When cubic Cu7Ge in Fm-3m (applied [110]–[001] shear of +2.25%) is calculated with r2SCAN meta-GGA, the DOS near E_F (about ±0.2 eV) is 0.257 states/eV per atom, the strain energy E_s is 1.700 meV atom⁻¹ and the σ_shear is 2.021 GPa.

When V2IrC in R3m (-0.5% uniaxial strain along [11-20]) is calculated with DFT (PBEsol), the DOS near E_F (about ±0.2 eV) is 0.579 states/eV per atom, the average electron speed at the Fermi level is 3.101 10⁵ m/s, the strain energy E_s is 0.359 meV atom⁻¹ and the uniaxial stress σ (positive in tension) is -2.187 GPa.

When tetragonal InLa2Sn in P4/mmm is calculated with DFT (PBEsol), the atomic volume is 29.1 Å^3/atom.

We ran GLLB-SC on tetragonal HgPbS2 in P-4m2 and found that its theoretical minimum direct energy gap is 1.795 eV.

We ran r²SCAN+rVV10 on tetragonal AuPt2 in I4/mmm (in the Pt2Pd lattice) and found that its DOS near E_F (about ±0.2 eV) is 1.116 states/eV per atom and its average electron speed at the Fermi level is 4.084 10⁵ m/s.

We ran HSE06 hybrid DFT on orthorhombic CdHgS3SeZn2 in Amm2 (+0.75% (100) biaxial strain) and found that its largest Hg–ligand distance in the first coordination shell is 2.579 angstrom and its relative change in the (100) interplanar spacing is -0.631 %.

When tetragonal Cu2GeMgSe4 in I-42m (-1.5% axial strain in the [001] direction) is calculated with HSE06 hybrid DFT, the theoretical band gap is 1.33 eV.

We ran r2SCAN meta-GGA on Ti4PAsBiSb in P2/m (-1.5% biaxial strain in the (001) plane) and found that its largest P–ligand distance in the first coordination shell is 2.415 angstrom and its relative change in the (001) interplanar spacing is 1.485 %.